DFT results

crystal & space group & case & theory & remark & result & experiment \\
\hline
HfPtS$_4$ & P2/m & isolated sheet, 1 layer & rev-vdW-DF2 & doubtful: the cell's symmetry or starting geometry may have kept it from a lower structure & valence band maximum below the vacuum level 6.2 eV & - \\
CdI2-type PtSe$_2$ & - & isolated sheet, 1 layer & r2SCAN+SOC & - & valence band maximum below the vacuum level 5.8 eV & - \\
ordered In$_{0.5}$Ga$_{0.5}$O & - & isolated sheet & HSE06 & doubtful & CBM depth below vacuum 6.3 eV & - \\
Cd$_2$HgSeTe$_2$ & Imm2 & Sb-on-Te substitution (Sb$_{Te}$) (next to 2 Cd and 2 Hg), 1 in 10 & PBE & - & lattice constant a 4.587 Å; lattice parameter b 4.606 Å; c-axis lattice parameter 19.40 Å; mean dopant–neighbour distance over the 4 closest atoms 2.768 Å; relative change in mean atomic volume -0.403 % & - \\
VNiSi(110) surface & F$\bar{4}$3m & 7.7 Å film & PBEsol & doubtful & electronic density of states near the Fermi level (within about 0.2 eV) 0.575 states/eV per atom & - \\
Ta2C & Fd-3m & (001) surface, 6.6 Å film & r²SCAN & - & surface formation energy 2.4 J m-2 & - \\
Bi2Te3 & R-3m & sheet, 3 layers & vdW-DF-cx & - & computed smallest valence-to-conduction band gap at the same k-point 0.442 eV & bulk Bi2Te3 (R-3m): smallest direct gap = 0.18 eV \\
ε-MoO$_3$ & - & - & r2SCAN+rVV10 & - & effective mass of electrons 1.07 mₑ & - \\
PbSnBr4 & C2/m & - & rev-vdW-DF2 & - & cell volume per atom 35 Å^3/atom & - \\
PtNi$_3$Al$_4$(110) surface & P4/mmm & 8.2 Å film & PET-OMat-S (machine-learned potential) & - & surface formation energy 1.4 J m-2 & - \\
Janus SnSSe & P3m1 & sheet, 4 layers & PBE+D3(BJ) & - & nearest-neighbor distance averaged over all atoms 2.642 Å; thickness d from the bottommost to the topmost atom 20.90 Å; average layer-to-layer distance 5.940 Å & - \\
ordered In$_{0.5}$Ga$_3$Al$_{1.5}$SbP$_6$ & C2 & - & GFN1-xTB (tight binding) & doubtful: the cell and its end members may not have kept one structure & mixing energy relative to InGa$_2$AlP$_4$ and SbGa$_2$AlP$_4$ in the Amm2 structure 15.76 meV atom⁻¹ & - \\